Formula & Symmetry & Case & Method & Remark & Result \\
\hline
In₇AlAs₈ & No. 216 & (110) facet, outermost layer In₃AlAs₄, subsurface As, from the bulk band edges & HSE06 & - & valence band maximum below the vacuum level 5.3 eV \\
Sr2CoTaO6 & Fm-3m & Co on Ta's site & r²SCAN with HSE06 band edges & further charges may be stable & no. of unpaired e⁻ (charge 0) 0.00; no. of unpaired e⁻ (charge -1) 5; no. of unpaired e⁻ (charge -2) 4; no. of unpaired e⁻ (charge -3) 3 \\
BaUO4 & Pbcm & (010) surface, ending in Ba over 2 O, from the bulk band edges & r²SCAN & - & electron affinity 1.7 eV \\
Tl₂Cr₂O₇ & No. 2 & Tl diffusion via vacancies, ion charge: 1, path: the easiest & HSE06 on a learned potential's paths & - & migration energy barrier 0.48 eV \\